At the r²SCAN level, decohesion at a (111) layer of interstitial hydrogen atoms in cubic copper (#225) (H coverage 2.01 atoms nm⁻² or 1 per 9 primitive 1×1 cells, no net cell charge, cleavage through a 2.06 Å interlayer gap) (remark: not checked against measurements) shows a change in rigid work of separation per H atom relative to the pure crystal of -0.66 eV, a critical cleavage stress σc for rigid separation of 21.1 GPa and a relative shift of the maximum traction from the pure-crystal value of -5.0 %.
According to r2SCAN+rVV10 on r2SCAN geometries, decohesion at a (110) layer of interstitial hydrogen atoms in cubic indium phosphide (#216) (H at 2.03 atoms per nm² = 1 per 2 primitive cells of the plane, no net charge, fracture between atomic planes spaced 2.09 Å, In+P-terminated on both sides) (remark: not checked against measurements) has a change in rigid work of separation per H atom relative to the pure crystal of -0.91 eV, a maximum traction under rigid separation (estimated at the r2SCAN peak-traction opening) of 13.5 GPa and a peak traction change Δσ_max/σ_max,0 relative to the pure crystal (estimated at the r²SCAN peak opening) of -10.8 %.